[HSE] Lu2NS (#160): electronic density of states near the Fermi level (within about 0.2 eV) = 0.342 states/eV per atom, avg. Fermi velocity v_F = 4.866 10⁵ m/s
[HISS] AlInPSb (#160): V/N = 27 Å³/atom
[GGA-PBEsol] Al3GaC2O2 (Fmm2), +1.6% uniaxial strain along [010], other dimensions held (remark: doubtful): ε(0) = 13
[r²SCAN+D3(BJ)-ATM] two-layer pseudowollastonite (CaSiO3) (#15), -1.2% [001] uniaxial strain: one-third of the trace of the high-frequency dielectric tensor = 2.717, isotropically averaged refractive index n(λ → ∞) = 1.648; vs experimental value: unstrained CaSiO3 (pseudowollastonite, C2/c): refractive index = 1.611 (at 589 nm)